Computed values

When a surface C atom (bonded to 3 H, and to C of the adsorbate; 1.7 Å above the adsorbate-free surface's top heavy atom) beside reacted butanal (turned into C5H11O (with CH3 from the slab, on Si)) on amorphous SiO2 with 2.1 OSiMe3 and 2.1 OH per nm² (coverage 0.69 per nm²) is calculated with r²SCAN on r²SCAN+rVV10 geometries (remark: one small patch, and a learned potential made the glass; the surface is metastable, as it has a lower form; other products may be lower), the ground-state q$_{Bader}$(C) is 0.06 e and the Bader charge of C with the core hole (hole charge included) is -1.09 e.
We ran r²SCAN ΔSCF on HSE06 geometries on a Si atom (bonded to 4 O at 1.62 to 1.65 Å; 2.8 Å from the defect's centre; 1.1 Å into the amorphous SiO2 from the interface) at an O vacancy with added H (charge +1; 1.0 Å into the amorphous InGaZnO4 from the interface) in a stack of atomistic model 2 of the all-amorphous SiO$_{2}$-on-InGaZnO$_{4}$ stack (remark: atoms' shifts narrowly missed their lab check; one small model of the interface; includes a wider rearrangement of the stack; the frozen core made Si's shifts 12% too large in test molecules) and found that its Si 2p XPS peak shift toward higher binding energy from the average position inside the amorphous SiO$_{2}$ before the defect is introduced is 0.58 eV.
We ran PBEsol on HSE06 geometries on Fe on Ga's site next to Zn on Ga's site in β-Ga2O3 (C2/m) (charge 0, spin 2, on the Ga site with 4 O at a mean 1.84 Å and the Ga site with 6 O at a mean 2.00 Å, about C1 symmetry) and found that its total spin population on the Fe atoms is 3.15 electrons, its total spin population on the Ga atoms is 0.05 electrons, its total spin population on the O atoms is 0.78 electrons and its total spin population on the Zn atoms is 0.02 electrons.
When hafnium diffusion by exchange with a vacancy in RuAl (Pm$\bar{3}$m, cubic) (Al-site substitutional–vacancy pair, vacancy also on the Al site) is calculated with r2SCAN meta-GGA (remark: not checked against measurements; a structure wasn't relaxed in its final electronic state; the vacancy wasn't relaxed in its final electronic state; in the lowest pair an atom of Ru has filled the Al vacancy and left its own site empty), the binding energy of the solute–vacancy pair (positive values mean binding) is 0.03 eV.